DFT results

scission of chemisorbed Rh(C2H4) into adsorbed Rh and adsorbed C2H4 on Al/Rh-terminated RhAl(110) / harmonic transition-state theory on RPBE//rev-vdW-DF2 / log10 of the forward rate constant in s⁻¹ (200 °C) 3.2 / log10 of the forward rate constant in s⁻¹ (300 °C) 4.8 / log10 of the forward rate constant in s⁻¹ (400 °C) 5.8 / log10 of the backward rate constant in s⁻¹ (300 °C, per site at unit coverages) 8.6
reaction of H2SO4 with Sn(OH)3–OSn(OH)3 (model compound for SnO2) that cleaves the Sn–O linkage in aqueous solution, 3 further explicit waters, etchant at 1 mol/L, its parts already together, a path on which the metal first binds the new group / B3LYP-D4/C-PCM (remark: this method missed its lab check; the metal has fewer neighbors than in many solids, so may react far more easily than its film; the metal may hold too few waters; ωB97M-V's barriers on metals are below measured ones; forms with a further bridge, which can be much lower, were left out) / Gibbs energy rise at 25 °C (between the two points that set ωB97M-V's barrier) 49.7 kJ/mol
RuAl in Pm-3m, platinum on the ruthenium site, rich limits set by the pure elements or spontaneous vacancies, ignoring other compounds / RPBE on r²SCAN geometries (remark: not checked against measurements) / solution energy (Ru-rich, Pt from bulk Pt) -1.33 eV / solution energy (Al-rich, Pt from bulk Pt) -2.59 eV
SiHBr3 on Si-terminated tetragonal WSi2(112) / detailed balance with unit sticking on optB88-vdW//rev-vdW-DF2 (remark: the same calculation in rev-vdW-DF2 missed its lab check on binding energies) / log10 of the desorption rate constant in s⁻¹ (200 °C) 10.8 / log10 of the desorption rate constant in s⁻¹ (300 °C) 11.8 / log10 of the desorption rate constant in s⁻¹ (400 °C) 12.4
W in Im-3m, under a constant hydrostatic pressure of 8 GPa, in shear on (112) along [-1-11], other stresses relaxed, stress and strain counted from the hydrostatic state / DFT (r2SCAN) / lowest phonon frequency (over a small supercell's wavevectors without the translations, negative if imaginary, at 17.5% shear strain) 2.67 THz
otherwise clean Si(001)-2×1, with its top layer of Ge, reaction SiH2* → Si* + H2(g) (elimination from an adsorbed fragment; the group's H leaves with one of its own H atoms) bridging the two atoms of one dimer (Ge and Ge), 2.36 nm² cell / HSE06-D3(BJ)//r²SCAN+rVV10 (remark: not checked against measurements) / reaction energy (to the separated products) 1.57 eV / reaction energy (to the adsorbed products, before desorption) 1.46 eV / desorption energy of the gaseous product 0.11 eV
OH-terminated amorphous InGaZnO4 (6.9 OH nm⁻²), band of the bend of OH bonded to two Zn (mixed with the Ga-O stretch of OH bonded to Ga; the 3rd highest in wavenumber of 3 such; one mode per cell), 1.2 nm² cell / r²SCAN+rVV10 (remark: such values missed their lab check in r2SCAN+rVV10; one small patch, and a learned potential made the glass) / harmonic wavenumber 614 cm-1
dissociation step *CCC → *C2 + *C on the Si-terminated (10-12) facet of NbSi2 / rev-vdW-DF2 (remark: this method missed its lab check; the surface itself rearranges; the saddle has no imaginary mode on a rigid slab; the barrier may be too low, as DFT didn't follow the whole path) / activation barrier from the adsorbed reactant 2.05 eV
amorphous In-Ga oxide (In:Ga = 1:2), In atom (bonded to 6 O at 2.09 to 2.41 Å), defect-free, quenched sample 2 / HSE06 on r²SCAN geometries (remark: such values missed their lab check, which had only other elements; a learned potential made the glass; the sign means little, as η is near 1) / quadrupole coupling C_Q of ¹¹⁵In -165 MHz
Ge-Si bond oxidation by H2O2(aq) (SiGe under native oxide, cluster model Ge(OSiH3)3-SiH3), 3 further explicit waters, etchant at 1 mol/L, multistep oxidation / ωB97M-V/C-PCM//B3LYP-D4 (remark: this method missed its lab check) / Gibbs energy of the reactant complex relative to the separated reactants (25 °C) 28.3 kJ/mol / Gibbs energy of the first intermediate relative to the separated reactants (with the bond whole, 25 °C) 78.2 kJ/mol / Gibbs energy of the second transition state relative to the separated reactants (Ge-Si breaks, 25 °C) 87.5 kJ/mol / Gibbs energy of the second intermediate relative to the separated reactants (with the bond broken and nothing in its place, 25 °C) 6.8 kJ/mol / Gibbs energy of the third transition state relative to the separated reactants (Ge-O forms, O-O breaks and H transfer, 25 °C) 58.5 kJ/mol / Gibbs energy of the product complex relative to the separated reactants (25 °C) -417.1 kJ/mol
bare Ru(0001), reaction [CH3O3S]* + Ru(tmm)(CO)3 → [CH3O3S]Ru(tmm)(CO)2* + CO (Ru(tmm)(CO)3 = tricarbonyl(trimethylenemethane)ruthenium) at a full inhibitor layer of methanesulfonic acid (bound by MeSO3H → CH3SO3* + ½ H2; 5.7 per nm²), less one molecule per cell,, 1.57 nm² cell / r²SCAN+rVV10 / Bader charge of the reacting O atom at the transition state -1.41 e / Bader charge of the reacting Ru atom at the transition state 0.91 e / Bader charge of the reacting C atom at the transition state 1.17 e
one Ne atom on free-standing graphene with a six-atom hole (one ring) whose 6 rim atoms are replaced by O / r²SCAN+rVV10 (remark: r2SCAN+rVV10 missed its lab check on the few such cases measured; only a gas that has settled in a well meets a barrier) / energy relative to the free gas (at the transition state for passing through) -0.040 eV
amorphous SiO2 with 4.1 OH per nm², HfI4 adsorbed on a full inhibitor layer of (dimethylamino)trimethylsilane (bound by SiMe3(NMe2) + H* → SiC3H9* + C2H7N; 2.8 per nm²), 1.45 nm² cell / transition-state theory on HSE06-D3(BJ)//r²SCAN+rVV10 (remark: not checked against measurements; one patch of a glass that a learned potential made; the slab has a lower form; with estimated vibrations) / log10 of the rate constant of molecular desorption in s⁻¹ (150 °C) 11.1 / log10 of the rate constant of molecular desorption in s⁻¹ (250 °C) 12.4
the gas-phase reaction SbH3 → SbH2 + H / CCSD(T)//PBE0-D3(BJ) / bond dissociation enthalpy at 298 K 277.3 kJ/mol
individual Mn atom on an uncovered GaN(10-10) substrate, unreacted with the surface / rev-vdW-DF2 (remark: the same calculation in r2SCAN+rVV10 missed its lab check) / binding energy against the free atom (positive if bound) 2.33 eV
LuRuGe in Pnma, r2SCAN structure, axes b < a < c / LAK + Boltzmann transport with a constant relaxation time (remark: the same calculation in r2SCAN missed its lab check on Hall coefficients for a constant mean free path; so anisotropic that a polycrystal's value can lie far from the mean) / ordinary weak-field Hall coefficient at 295 K (negative if electron-like) (field along a) 1.47 ×10⁻¹⁰ m³/C / ordinary weak-field Hall coefficient at 295 K (negative if electron-like) (field along b) 4.25 ×10⁻¹⁰ m³/C / ordinary weak-field Hall coefficient at 295 K (negative if electron-like) (field along c) 4.01 ×10⁻¹⁰ m³/C / ordinary weak-field Hall coefficient at 295 K (negative if electron-like) (averaged over directions) 3.24 ×10⁻¹⁰ m³/C